With r²SCAN, we obtain for AgCuZnSiSe4 [I-4, no. 82] (+1% biaxial strain in the (100) plane) a lowest optical phonon frequency at Γ (imaginary shown as negative) of 47.91 cm⁻¹. With r²SCAN, we obtain for Li7O2Cl3 [I4/mmm, no. 139] (at 1.5 GPa) a lowest optical phonon frequency at Γ (imaginary shown as negative) of 112.6 cm⁻¹, a mean electronic dielectric constant ε∞ of 2.936, a directionally averaged long-wavelength refractive index of 1.714 and an optical birefringence (extraordinary minus ordinary) of -0.003. With GGA-PBEsol, we obtain for AuIrSe2 [R-3m, no. 166] a lowest optical phonon frequency at Γ (imaginary shown as negative) of 64.24 cm⁻¹. With r²SCAN, we obtain for NbSbP2O10 [P4mm, no. 99] a lowest optical phonon frequency at Γ (imaginary shown as negative) of -86.28 cm⁻¹, a mean electronic dielectric constant ε∞ of 3.693, a directionally averaged long-wavelength refractive index of 1.922 and an optical birefringence (extraordinary minus ordinary) of 0.016.